Computed values

Within MACE-MPA-0 (machine-learned potential), MnFe4Pd5 in P2/m, No. 10 is found to have a lowest ω_opt(Γ) (< 0 if imaginary) of 80.88 1/cm.
Within PET-OMat-S (machine-learned potential), PtPdSi2 in P2_1/m, No. 11 (+1.2% uniaxial strain along [001]) is found to have a mean atomic volume of 15.3 A^3/atom.
Within HSE06@PBE, AgLiSb2F12 in R-3m, No. 166 (at 2.5 GPa) is found to have a computed minimum direct energy gap of 3.719 eV.
Within DFT (PBE), Ti4H5 in P-42m, No. 111 (+3% biaxial strain in the (001) plane, other dimensions held) is found to have an average DOS within approximately ±0.2 eV of the Fermi level of 0.622 states/eV per atom, an energy difference ΔE with respect to the unstrained lattice of 12.98 meV atom⁻¹ and an average of the two in-plane principal stresses (tension taken as positive) of 7.170 GPa.
Cr3SnN in R-3m, No. 166 was studied in DFT (LDA), where its average DOS within approximately ±0.4 eV of the Fermi level equals 1.113 states/eV per atom and its maximum local spin moment equals 0.904 Bohr magnetons.
NiCo2B in Pnma (+1.5% biaxial strain in the (001) plane) was studied in DFT (PBEsol), where its computed band gap Eg equals 0.00 eV.
Within DFT (r2SCAN), Li2VMo2O8 in P1, No. 1 is found to have a maximum local spin moment of 1.930 Bohr magnetons.
CuCrO2 in C2/m was studied in DFT (r2SCAN), where its electron effective mass equals 0.87 m₀.
Bi2MnFeO6 in P2_1/c, No. 14 was studied in DFT (r2SCAN), where its maximum local spin moment equals 4.040 Bohr magnetons.
Within hybrid DFT (HSE06), Sr2ZrRuO6 in I4/m (+3.6% biaxial strain in the (001) plane) is found to have a magnetization M of 0.20 μB per atom.
Within DFT (r2SCAN), Au2Se3 in Fdd2, No. 43 is found to have a mean atomic volume of 23.8 A^3/atom.
Pb2ZrTiO6 in Pmm2 (-2.25% biaxial strain in the (001) plane, other dimensions held) was studied in DFT (PBE) (remark: doubtful), where its hole conductivity effective mass (directional harmonic mean) equals 0.481 m₀.